Computed values

USb [Fm-3m] by PBEsol => magnetic moment per atom 1.31 Bohr magnetons per atom
trigonal Mn4 Nb1 Zr1 (10-10) surface [P-3m1], 4.2 Å film by PBEsol => magnetic moment per atom 0.91 Bohr magnetons per atom